Calculations on Cu2Pb3Se2Te3 (space group R3m) with PBEsol yield a density of states within about 0.2 eV of the Fermi level of 0.459 states/eV per atom.
Calculations on In2GaAl3As4Sb2 (space group Cm) with WC (remark: doubtful: it includes the strain energy of another functional's geometry) yield an energy of mixing from In3Al3As4Sb2 and Ga3Al3As4Sb2 in the Cm structure of 17.63 meV/atom.
Calculations on LiLa2CuO2S2 (space group P-4m2) (+1.6% biaxial strain in the (100) plane, other dimensions held) with r2SCAN yield a mean distance to the nearest neighbour of 2.392 Å, a shortest distance from O to its first shell of neighbours of 2.364 Å and a longest distance from O to its first shell of neighbours of 2.386 Å.
With rev-vdW-DF2, we obtain for In3GaSe3S (space group R3m) a calculated band gap of 0.19 eV.
Calculations on In2Si2S3O3 (space group P1) (+2% uniaxial strain along [001], other dimensions held) with r2SCAN yield a calculated band gap of 2.03 eV.
Calculations on ScSBr (space group C2/m) with HSE06+D3(BJ) yield a lowest optical phonon at the zone centre (negative if imaginary) of 39.64 cm⁻¹.
Calculations on TaNbPt2S6Se2 (space group Cm) with r2SCAN+D3(BJ) yield a mean distance from Nb to its 8 nearest neighbours of 2.643 Å and a mean distance from Ta to its 8 nearest neighbours of 2.638 Å.
Calculations on CaCu2Si (space group R-3m) with PBEsol yield a lowest optical phonon at the zone centre (negative if imaginary) of 109.2 cm⁻¹, a resistivity from phonons at 300 K (in the basal plane) of 11.32 μΩ cm, a resistivity from phonons at 300 K (along c) of 37.72 μΩ cm, an electron-phonon coupling constant λ of 0.402 and an electrons' mean free path at 300 K of 9.633 nm.
Calculations on BaLaSi2 (space group Cmcm) with r2SCAN+D3(BJ) yield a formation energy of -0.68 eV per atom.
With r2SCAN, we obtain for PtAg3 (space group Pm-3m) (at 4 GPa) a lowest optical phonon at the zone centre (negative if imaginary) of 117.8 cm⁻¹.
With SG4, we obtain for ordered In0.5Al0.5Se (space group C2/c) a formation energy of -0.61 eV per atom.
With rev-vdW-DF2, we obtain for CdI2-type SiS2 (space group P-3m1) (+1% uniaxial strain along [11-20]) a calculated smallest direct gap of 1.903 eV.
With r2SCAN, we obtain for Cr2NiPt5 (space group I4/mmm) a density of 16.54 g/cm³, a mean distance to the nearest neighbour of 2.716 Å, a lattice constant a of 5.477 Å, a lattice constant c of 7.618 Å, a mean distance from Pt to its 12 nearest neighbours of 2.724 Å and a mean distance from Ni to its 12 nearest neighbours of 2.724 Å.
Calculations on BaAlCu2 (space group R3m) with SevenNet-l3i5 (machine-learned potential) yield a volume of 23.7 Å³ per atom.
Calculations on BeCdSe2 (space group Cm) with PBE0 yield a calculated band gap of 3.14 eV.
Calculations on Ti4Si2CN (space group P-3m1) with LDA yield a formation energy of -1.21 eV per atom.